Calculated properties

formula	symmetry	case	experiment	method	remark	energy of formation [eV/atom]
MoWSe₆	P4cc	-	-	PBE+D3(BJ)	-	-0.07
Sr₂HfZrO₆	I4/m	-	-	GGA-PBE	-	-3.29
BiSbSe₂Te	R3m	-	-	rVV10	-	-0.24
Co2ZrSi2	I4/mmm	-	-	rev-vdW-DF2	doubtful: it includes the strain energy of another functional's geometry	-0.82
B20 cobalt monosilicide	P2₁3	-	formation enthalpy = -100 kJ/mol, or -0.52 eV/atom (298 K)	vdW-DF-cx	-	-0.68
HfSnGe₂O₈	P2/m	-	-	LDA	doubtful: it includes the strain energy of another functional's geometry	-2.46
alpha-zinc thioaluminate	-	-	-	r2SCAN+rVV10	doubtful: it includes the strain energy of another functional's geometry	-1.28
Sb₂TaNbS₈	-	nanosheet	-	GGA-PBE	-	-0.62
Sn₃PbSeS₃	P4/mmm	-	-	PET-OMat-S (machine-learned potential)	-	-0.44
FeNiTlS₂	I-4m2	-	-	SevenNet-0 (machine-learned potential)	not the ground state	-0.36
SnSi₃C₂Ge₂	P3m1	-	-	r²SCAN	-	0.37
HfZr₃Nb₂N₆	P-6m2	-	-	r²SCAN	-	-1.67